- InGaZnO<sub>4</sub> (R3m), phosphorus substitutional on oxygen (PO) (next to 1 Ga and 3 In), 1 out of 16: DFT-PBE lattice constant a 3.394 Å, lattice constant c 26.93 Å, mean distance from the doped site to its 4 nearest neighbours 2.418 Å, change in volume per atom 5.016 %
- HfSnS<sub>3</sub>Se (P3m1), bromine substitutional on sulfur (BrS) (site 2 of 3), 1 out of 12: r²SCAN+D3(BJ) lattice constant a 3.671 Å, lattice constant c 12.03 Å, mean distance from the doped site to its 3 nearest neighbours 2.775 Å, change in volume per atom 0.614 %
- SiGeO<sub>4</sub> (Pnc2): DFT-r2SCAN lattice constant a 4.639 Å, lattice constant b 4.196 Å, lattice constant c 5.181 Å
- GeSi<sub>5</sub> (Imm2): DFT-PBEsol lattice constant a 3.870 Å, lattice constant b 11.60 Å, lattice constant c 5.466 Å, density 2.883 g/cm³, mean distance to the nearest neighbour 2.358 Å, shortest distance between two atoms other than H 2.351 Å
- Na2PbO2 (P212121): DFT-PBEsol lattice constant a 5.030 Å, lattice constant b 6.752 Å, lattice constant c 9.823 Å, density 5.677 g/cm³, mean distance to the nearest neighbour 2.219 Å, shortest distance between two atoms 2.149 Å
- ZrTiCu<sub>2</sub> (Cm), silver substitutional on copper (AgCu) (site 1 of 3), 1 out of 12: DFT-PBEsol lattice constant a 6.230 Å, lattice constant b 8.265 Å, lattice constant c 4.955 Å, mean distance from the doped site to its 10 nearest neighbours 2.773 Å, change in volume per atom 1.597 %
- Sb<sub>4</sub>S<sub>3</sub>Te<sub>3</sub> (C2/m): DFT (LDA) lattice constant a 19.05 Å, lattice constant b 4.062 Å, lattice constant c 7.025 Å, density 5.936 g/cm³, mean distance to the nearest neighbour 2.780 Å, β of the conventional cell 96.16 °
- Cu<sub>2</sub>Sb (P4/nmm): DFT-PBEsol lattice constant a 3.956 Å, lattice constant c 6.029 Å [lab value: a = 3.99, c = 6.09 Å (Cu2Sb type)]